First-principles data

Task: estimate the PBEsol on HSE06 geometries result for a lithium–gallium defect pair (Li_Al–Ga_Al) in w-AlN (charge +1, spin 3/2, about Cs symmetry, nucleus: Al with 4 N at 1.87 to 1.89 Å, 1.89 Å from the atom with the most spin, mean of 2 alike) (remark: the isotropic part lacks core polarization).
Answer: isotropic ²⁷Al hyperfine coupling a -6.73 MHz and axial ²⁷Al hyperfine coupling b (A∥ = a + 2b) 0.36 MHz

Task: estimate the DD-PBE0 on HSE06 geometries result for a lanthanum–lanthanum defect pair (La_Al–La_Al) in corundum (Al2O3) (charge +1, spin 1/2, about C1 symmetry, nucleus: Al with 6 O at 1.85 to 1.99 Å, 1.87 Å from the atom with the most spin) (remark: the isotropic part lacks core polarization).
Answer: isotropic ²⁷Al hyperfine coupling a -11.8 MHz and axial ²⁷Al hyperfine coupling b (A∥ = a + 2b) 0.70 MHz